formula	system	functional	remark	Morse-estimated fundamental ν01 [cm^-1]
(101)-oriented alpha-cristobalite SiO2 with 4.9 Q3 Si-OH surface sites per nm²	band of the O-H stretch of weakly hydrogen-bonded OH bonded to Al and Si (one mode per cell) at the reacting site before the step Al-O-H* + HfCl4 → Al-O-HfCl3* + HCl (earlier: AlMe3 monomer binds at O-H and loses Me as CH4, then H2O replaces the grafted group's Me with OH, releasing CH4 (twice)), cell area 1.6 nm²	r2SCAN+rVV10	such values missed their lab check in r2SCAN+rVV10; rough for a hydrogen-bonded group	3394